InGaPAs in R3m, (11-20) surface, 6.2 Å film / revPBE+D3(BJ) (remark: doubtful: it includes the strain energy of another functional's geometry) / surface energy 0.92 J/m2
Ga2Al2AsSb3 in R3m / r²SCAN / volume 27.5 Å³/atom
BiAsSeTe2 in R3m, sheet, 1 layer / LDA / calculated smallest direct gap 1.004 eV
Mg2Ag in I4/mmm, cadmium substitutional on magnesium (Cd_{Mg}), 1 in 18 / GGA-PBEsol (remark: doubtful) / density of states within about 0.4 eV of the Fermi level 0.221 states/eV per atom
Sc4MgZnO8 in F-43m / MACE-MPA-0 (machine-learned potential) / transverse speed of sound in a polycrystal 4.272 km/s / elastic Debye temperature 616.0 K
In2GaAlO6 in R3, neutral Al-on-In antisite (site 1 of 2), 40-atom cell / GGA-PBEsol / mean outward shift of the defect site's first shell of neighbours -0.169 Å / largest shift of a host atom 0.235 Å
corundum-type indium oxide, (0001) surface plane, 4.8 Å film / SevenNet-l3i5+D3(BJ) (machine-learned potential) / surface energy 1.33 J/m2
SnMoS2Se2 in Cm / PBE+D3(BJ) / calculated band gap 0.00 eV
InMnO3 in P6_3/mmc, neutral oxygen vacancy (V_{O}) (4-fold site), 30-atom cell / GGA-PBEsol (remark: not the ground state) / mean outward shift of the defect site's first shell of neighbours -0.061 Å / largest shift of a host atom 0.090 Å
LiCaP in P31m, Zn substituting for Li, 1 in 9 / GGA-PBEsol / substitution energy 1.65 eV
PtCoO2 delafossite / rev-vdW-DF2 (remark: doubtful) / density of states within about 0.2 eV of the Fermi level 0.177 states/eV per atom / mean Fermi velocity 5.982 10⁵ m/s
Sn2CGe in R3m, niobium substitutional on tin (Nb_{Sn}) (3-fold site), 1 in 14 / GGA-PBEsol / substitution energy 0.04 eV
InGaAlN3 in P3m1 / PBE0@PBE / calculated band gap 2.46 eV
ZrTa2Nb3N6 in Cm, neutral nitrogen vacancy (V_{N}) (next to 5 Nb and 1 Zr), 36-atom cell / GGA-PBEsol / density of states within about 0.4 eV of the Fermi level 0.306 states/eV per atom
CsInTe3 in P2_1/c / PET-OMat-S (machine-learned potential) / volume 46.4 Å³/atom
Al6PN2As3 in P31m / LDA / formation energy -0.68 eV/atom